crystal; symmetry; case; theory; remark; ΔEf [eV per atom]
MgSc₅Ir₄; P4/mmm, no. 123; -; r2SCAN-L; doubtful: it includes the strain energy of another functional's geometry; -0.9
TlI3; Pnma; -; SevenNet-l3i5 (machine-learned potential); -; -0.5
Ta₅Nb₃; P4/mmm, no. 123; -; PET-OMAD-S (machine-learned potential); -; 0.0
AcLaS₄; Cm, no. 8; -; GGA-PBEsol; -; -1.9
BiSbTe3; R3m; sheet, 1 layer; rev-vdW-DF2; -; -0.1
Zr₂Ti₄CrN₇; I4/mmm, no. 139; -; r²SCAN; not the ground state; -1.7
Sc5Sb4Se; Immm; -; SOGGA; doubtful: it includes the strain energy of another functional's geometry; -1.1
In2AlN2As; Imm2; -; r2SCAN+SOC; -; -0.4
AgCo4MnTe7Se; R3m; -; MACE-MPA-0 (machine-learned potential); -; -0.2
europium(II) hydride; Pnma, no. 62; -; MACE-MPA-0+D3(BJ) (machine-learned potential); -; -0.7
CsAlSe₂; Ama2, no. 40; -; r²SCAN; -; -1.4
NiSnBi; R3̄m, no. 166; -; HSE; doubtful: it includes the strain energy of another functional's geometry; -0.1
Zr6SiGe5; C2; -; GGA-PBEsol; -; -0.9
Ga₂AlAs₃; Cc, no. 9; -; GGA-PBEsol; -; -0.3
Ta₂Mo₃S₅Se₅; Cm, no. 8; atomically thin sheet, number of layers: 1; r²SCAN; doubtful: it includes the strain energy of another functional's geometry; -0.9
Ti₂Ni₃; Cmcm, no. 63; -; MACE-MPA-0 (machine-learned potential); -; -0.4